Simulation summary

amorphous InGaZnO4, O atom (neighbours Zn at 1.95 Å (which has 5 O), In at 2.10 Å (6 O), In at 2.10 Å (5 O); H at 2.25 Å; 2.25 Å from the defect) at an O vacancy holding one H (charge -1; as H on metal; the missing O was bonded to 3 In and 1 Zn; nearest metals Zn at 1.6 Å, In at 1.9 Å, In at 2.4 Å, In at 2.4 Å and Ga at 3.5 Å) / r2SCAN (remark: such values missed their lab check; a learned potential made the glass; metals trap two of the electrons, and in HSE06 such forms are almost never as stable as charge +1) / nuclear quadrupole coupling constant C_Q of ¹⁷O 4.10 MHz / electric-field-gradient (EFG) asymmetry η 0.41